Computed values

gallium zinc oxide (amorphous, 1 Ga per 2 Zn), Zn atom (bonded to 5 O; 3.88 Å from the defect) at an O vacancy holding two H (charge 0; as two H on metals; the missing O was bonded to 2 Ga and 1 Zn; nearest metals Zn at 1.7 Å, Ga at 2.3 Å, Ga at 2.3 Å, Zn at 3.4 Å and Ga at 3.4 Å) by r2SCAN (remark: such values missed their lab check; a learned potential made the glass; the sign means little, as η is near 1) → quadrupole coupling C_Q of ⁶⁷Zn 19.2 MHz, field-gradient asymmetry η 0.93
gallium zinc oxide (amorphous, 1 Ga per 5 Zn), Zn atom (bonded to 4 O at 1.88 to 2.10 Å) (the higher in coupling of 2 such), quenched, defect-free, sample ID 5 by r2SCAN (remark: such values missed their lab check; a learned potential made the glass; the sign means little, as η is near 1) → quadrupole coupling C_Q of ⁶⁷Zn 24.2 MHz, field-gradient asymmetry η 0.93